Calculated properties

crystal; space group; case; functional; remark; result
reaction N2H4* → 2 NH2* on Ir(111) precovered with 1.9 (MeCp) per nm²; -; in-plane cell area 1.61 nm²; harmonic transition-state theory on RPBE//rev-vdW-DF2; any barrier to entering the layer is left out; common logarithm of the reaction probability per surface collision from the gas phase at 300 °C, layer blocking not included -6.0
bixbyite In2O3; Ia-3; substitutional chromium on the indium site (CrIn), In site with O coordination number 6 and average bond distance 2.18 Å, supercell moment 2 μB for charge +1, 3 μB for charge 0, metastable atomic arrangement for charge +1; HSE06; "the host also self-traps holes; from an extrapolated curve; such barriers missed their lab check, and real ones can be far lower"; hole capture barrier E_b (classical, CCD, initial charge state q = 0) 0.01 eV
LaNi2Si2; I4/mmm; r²SCAN geometry; r²SCAN + Boltzmann transport with a constant mean free path; "this method missed its lab check; the bands' parts of the mean Hall coefficient nearly cancel, so unequal scattering could change even its sign"; "ordinary Hall coefficient R_0 at 295 K in a weak field parallel to a (negative for electron-like carriers) 1.64 ×10⁻¹⁰ m³/C; ordinary weak-field Hall coefficient at 295 K with the field along the c axis (negative for electron-like carriers) -1.38 ×10⁻¹⁰ m³/C; ordinary R_H at 295 K (low-field limit, directional average, negative if electron-like) 0.631 ×10⁻¹⁰ m³/C"
SiO2 in a low-density amorphous state; -; one CO2 molecule; rev-vdW-DF2 on r²SCAN+rVV10 geometries; "not checked against measurements; the glass is a bond-switching model"; energy of solution at the energetically preferred site (w.r.t. the free gas, negative means bound, median of 5 model cells) -0.37 eV
zircon (ZrSiO4); -; substitutional lanthanum on the zirconium site (LaZr), ground-state structure at each charge state q; HSE06; not checked against measurements; "relaxation volume ΔV_rel of the +1 charge state, Fermi energy at the valence band edge 18.8 Å³; relaxation volume for q = +1, E_F at the CBM 23.2 Å³"
gas-phase reaction Ta(NEt)(OiPr)3 → Ta(NEt)(OH)(OiPr)2 + propene; -; -; transition-state theory on PBE0-D3(BJ); not checked against measurements; "common logarithm of the unimolecular rate coefficient in the high-pressure limit (s⁻¹), 200 °C -13.8; common logarithm of the unimolecular rate coefficient in the high-pressure limit (s⁻¹), 300 °C -8.9; common logarithm of the unimolecular rate coefficient in the high-pressure limit (s⁻¹), 400 °C -5.5"
Pca2₁ Hf0.5Zr0.5O2 with 6.25% Gd on cation sites, compensated by vacancies on 1.56% of O sites; -; -1% biaxially strained (001) film, disorder represented by a single Hf15Zr15Gd2O63 SQS, concerted polarization flip via Pbcm as the oxygens pass between cations from one side of their plane to the other; LDA; "the same calculation in r2SCAN+rVV10 missed its lab check; real films switch at far lower fields"; "ideal coercive field from the steepest point of the switching energy profile, forward 18.5 MV/cm; intrinsic E_c from the steepest slope of the path (backward) 18.2 MV/cm"
short-circuited SrRuO3/BaTiO3/SrRuO3 (001) capacitor with a tetragonal P4mm film and SrO-terminated electrodes; -; monodomain ferroelectric of 25 cation planes with TiO2 terminations, cubic-perovskite-type SrRuO3 epitaxially strained to it, atomically sharp interfaces; r²SCAN+rVV10; not checked against measurements; "lower principal misfit strain in the electrode fitted to the film (+ tensile, − compressive) 1.2 %; upper principal value of the electrode's lattice-mismatch strain when fitted to the film (positive if stretched) 1.2 %"
NF3 adsorbed on AlN(0001), with NH2 on three in four of the top Al atoms and NH3 on the rest; -; coverage 1.00 per nm², intact; HSE06-D3//r²SCAN+rVV10; "not checked against measurements; the slab has an unscreened polarization field"; energy of adsorption, negative when adsorption is favorable -0.13 eV
the gas-phase reaction AlH(CH3)Br → Al(CH3)Br + H; -; -; a collision-limit estimate on CCSD(T)//PBE0-D3(BJ) with Lindemann falloff; not checked against measurements; lg(k_upper / s⁻¹) at 300 °C, 100 Pa of N2 -15.6
gas-phase reaction Rh(acac)(C2H4)2 + H2 → RhH(C2H4)2 + Hacac; -; acac: acetylacetonato; CCSD(T)//PBE0-D3(BJ); not checked against measurements; ΔH_rxn at 298 K 140.9 kJ/mol
gaseous GeCl(OH)2; -; name: chlorodihydroxogermanium; ωB97X-D3(BJ); -; "E_ZPE 0.773 eV; smallest harmonic wavenumber 102 cm^-1; highest harmonic vibrational frequency 3882 cm^-1"
interstitial O in a Ti3AlC(001)/m-HfO2(001)/Ti3AlC(001) stack; -; in the electrode, 4.1 Å from interface 1, 7.5×10¹³ cm⁻²; PBEsol; "one site in one model; the oxide holds a little charge at the Fermi level; only its sign was checked against measurements"; Δφ_bn (positive if EWF rises) -0.01 eV
TiSi; Pnma; Si excess of 0.2 at.%; r²SCAN + transition-state theory with r²SCAN vibrations; "this method missed its lab check on diffusion in compounds; leaves out a mechanism that could be faster; a lower path may exist"; "Arrhenius activation energy of the b-axis net-transport diffusion coefficient (not the tracer one) of Ti at 300 °C 2.67 eV; log₁₀(D_b / cm² s⁻¹) for net Ti transport at 100 °C (non-tracer) -41.1; log₁₀(D_b / cm² s⁻¹) for net Ti transport at 300 °C (non-tracer) -28.5; log₁₀(D_b / cm² s⁻¹) for net Ti transport at 400 °C (non-tracer) -25.0; D_0,b(Ti), net-transport diffusion coefficient, not tracer 1e-05 cm²/s; activation volume of the non-tracer, net-transport diffusivity of Ti in the [010] direction 1.14 atomic volumes"
clean Si(100)-p(2×2) surface with asymmetric dimers; -; N atom (bonded to 3 Si of the surface) of reacted NF3 (split into N (on Si) and 3 × F (on Si)), θ = 0.85 nm⁻²; r²SCAN ΔSCF on r²SCAN+rVV10 geometries; "not checked against measurements; other products may be lower"; "nitrogen 1s core-electron binding energy shift (ΔCEBE) from N bonded to 3 F in gaseous NF3 -11.81 eV; initial-state term of ΔE_B(N 1s) relative to N attached to 3 F in NF3 gas -7.58 eV; N 1s BE shift due to final-state effects, referenced to N with 3 bonded F neighbors in NF3 vapor -4.23 eV"
dangling bond on an In atom bonded to two P and one O, close to the interface of In-terminated InP(001) with HfO2; -; 0.9 Å into the InP from interface 2, the lower cation-terminated (001) face of InP against HfO2, total charge 0, reaction: In• + H2 → In-H + H; r²SCAN+rVV10; "one path at one site in one model; the released atom ends up bonded, not free; not checked against measurements"; "initial-state energy relative to the isolated neutral dangling bond and gas-phase H2 -0.20 eV; energy at the top of the minimum-energy path relative to the unreacted neutral dangling bond and isolated H2 1.55 eV; final-state energy on the reaction path, measured from the unreacted neutral dangling bond and isolated H2 1.07 eV; reaction energy for infinitely separated reactants and products 2.05 eV"
SrI(g) + e⁻ → Sr(g) + I⁻(g); -; -; CCSD(T)//ωB97X-D3(BJ); "not checked against measurements; the neutral has a lower form"; thermochemical onset at 0 K -0.18 eV
amorphous indium-zinc oxide (1:2 In:Zn); -; "Zn atom (neighbours O at 1.91, 1.92 and 1.95 Å; nearest metal In at 2.84 Å; 1.73 Å from the defect) at an O vacancy (charge +1; the missing O was bonded to 2 In and 1 Zn; nearest metals Zn at 1.7 Å, In at 1.8 Å, In at 2.3 Å, In at 3.3 Å and Zn at 3.6 Å)"; r2SCAN; "not checked against measurements; a learned potential made the glass; the isotropic part lacks core polarization; this form is never the stable one in HSE06"; "isotropic HFCC of ⁶⁷Zn 120 MHz; smallest-magnitude principal component of the zinc-67 hyperfine interaction 109 MHz; zinc-67 principal hyperfine parameter A of intermediate magnitude 113 MHz; largest-magnitude principal value of the ⁶⁷Zn hyperfine tensor 140 MHz"
amorphous In-Ga-Zn-O (In:Ga:Zn = 1:1:4); -; "O atom (bonded to 2 In and 2 Zn; 3.09 Å from the defect) at interstitial H (charge -1; as a hydroxyl; nearest metals Zn at 2.3 Å, In at 2.6 Å, Ga at 2.7 Å, In at 2.8 Å and Ga at 2.8 Å)"; LAK on r²SCAN geometries; "such values missed their lab check; a learned potential made the glass; it may ionize in a larger cell; metals trap two of the electrons, and in HSE06 such forms are almost never as stable as charge +1"; ¹⁷O quadrupole coupling C_Q (eQV_zz/h) 2.01 MHz
step Zn(C2H5)(ad) + H(ad) → C2H6(ad) + Zn(ad) on the Ru (0001) facet; -; -; rev-vdW-DF2; -; "breaking Zn-C bond distance at the TS 2.20 Å; d_TS(C-H), forming bond 1.63 Å; abs(ν_imag) at the TS, rigid slab 1140 cm^-1; Q_ads^TS (Bader, net) 0.23 e; ZPE(TS) − ZPE(reactant state) -0.08 eV"
amorphous gallium-zinc oxide (1:2 Ga:Zn); -; "Zn atom (neighbours O at 1.96, 1.96, 2.06 and 2.07 Å; nearest metal Zn at 2.88 Å; 4.1 Å from the defect) at an O vacancy (charge +1; the missing O was bonded to 1 Ga and 3 Zn; nearest metals Ga at 1.9 Å, Zn at 2.2 Å, Zn at 2.3 Å, Zn at 2.5 Å and Zn at 3.5 Å)"; r2SCAN; "not checked against measurements; a learned potential made the glass; it may ionize in a larger cell; the isotropic part lacks core polarization; this form is never the stable one in HSE06"; "isotropic HFCC of ⁶⁷Zn 15.2 MHz; smallest-magnitude principal component of the zinc-67 hyperfine interaction 14.7 MHz; zinc-67 principal hyperfine parameter A of intermediate magnitude 14.9 MHz; largest-magnitude principal value of the ⁶⁷Zn hyperfine tensor 16.0 MHz"
amorphous In-Ga-Zn-O (In:Ga:Zn = 4:2:3); -; O atom (neighbours Ga at 1.89 Å (which has 5 O), Zn at 2.08 Å (5 O), In at 2.10 Å (6 O), In at 2.26 Å (6 O)), undefected host, quenched structure no. 4, broadening width 1 eV, energies corrected to reproduce the experimental peak in ZnO; LAK with a full core hole on r²SCAN geometries; "such values missed their lab check; a learned potential made the glass"; "O K-edge XANES onset energy at σ = 0.25 Mb 531.97 eV; centroid energy of the O K-edge absorption spectrum between 528 and 548 eV 538.98 eV; 1st peak energy in O K-XANES (of 5 peaks) 534.0 eV; O K-edge XAS peak position (peak 2 of 5) 537.6 eV; O K-edge absorption peak energy (3rd of 5 peaks) 539.6 eV; O K-edge XANES peak energy (peak 4 of 5) 541.7 eV"
CH3C(CH)OH* dissociation to CH3C(C)OH* + H* at the (111) surface of copper; -; -; RPBE//rev-vdW-DF2; -; activation barrier relative to the adsorbed reactant 1.03 eV
pristine rhodium (111) substrate; -; "surface Rh atom (bonded to 9 Rh, and to C of the adsorbate; 0.1 Å above the adsorbate-free surface's top heavy atom; one of 5 alike) beside the adsorbed product of the step W(CO)5* → W(CO)4* + CO* (earlier: W(CO)6 dissociates at its bond to CO), θ = 1.01 nm⁻²"; PBEsol ΔSCF on r²SCAN+rVV10 geometries; "its lab check passed, but had no case like this; the product may have lower forms"; "E_B(Rh 3d5/2) (E_F = 0, calibrated to one experimental line) 306.90 eV; Rh 3d5/2 chemical shift referenced to the substrate's own Rh 3d5/2 line -0.31 eV"